Simulation summary

When Sc3YAl2N6 in Cm is calculated with DFT (r2SCAN), the mean electron effective mass is 0.67 electron masses.
When trigonal ordered GaSe0.75S0.25 in P3m1, trigonal is calculated with PBE+D3(BJ), the mean electron effective mass is 0.13 electron masses.
When Cu3Au-type Ni3Pt is calculated with DFT (PBEsol), the elastic Debye temperature is 408.1 K.
We ran DFT (LDA) on GaAlAsSb in Pmm2 (-1% biaxial strain in the (001) plane) (remark: without LO-TO splitting) and found that its highest zone-center phonon frequency is 358 cm⁻¹.
We ran DFT (LDA) on trigonal Al2NCl in P3m1, trigonal (P = 4 GPa) (remark: doubtful) and found that its density of states within about 0.4 eV of the Fermi level is 0.152 states/eV per atom.
We ran AM05 on B2 TiCu (initial symmetry P4/mmm) (remark: doubtful: the cells may be in different spin or electronic states, so their differences needn't come from the stated change) and found that its net magnetic moment is 0.41 μB per atom.
When ferroelectric LiNbO3 in R3c is calculated with PBE0@PBE, the calculated band gap is 6.14 eV. Experiment gives LiNbO3 (R3c) an optical gap of 3.68 eV (direct, stoichiometric composition).
When monoclinic Ge4SSe2Te in Pm, monoclinic (+4.5% uniaxial deformation along [010]) is calculated with DFT (LDA), the calculated smallest direct gap is 0.490 eV.